rhombohedral BiFeO3 (space group R3c, no. 161), Mo_Fe, 1 in 6 | DFT-r2SCAN | net μ_spin per cell: 2 μ_B | maximum local spin moment: 3.898 μ_B
Co2P2Ti (space group P-3m1, no. 164) | PBEsol+DMFT | largest screened d-shell local moment in the paramagnetic phase: 0.155 μ_B | largest instantaneous d-electron local moment: 1.605 μ_B | quasiparticle mass renormalisation: 1.255
Ga2OSc6 (space group Fm-3m, no. 225), N_i^{0}, 36-atom cell, from the pure elements | DFT-r2SCAN | defect formation enthalpy ΔHf: -5.42 eV
Al8Co7Ti (space group Cmmm, no. 65), middle pair | PBEsol+DMFT | largest screened d-shell local moment in the paramagnetic phase: 0.595 μ_B | largest instantaneous d-electron local moment: 1.715 μ_B